Computed values

We ran r²SCAN on r²SCAN+rVV10 geometries on a surface Hf atom (bonded to 6 O, and to N of the adsorbate; 0.9 Å below the adsorbate-free surface's top heavy atom) beside the adsorbed product of the step SiH2(NEt2)2 → SiH2(NEt2)* + NEt2* on clean m-HfO₂(1̄11) (θ = 0.76 nm⁻²) (remark: the product may have lower forms) and found that its ground-state partial charge on Hf from Bader analysis is 2.64 e and its final-state Bader charge of Hf, including the core-hole charge is 2.75 e.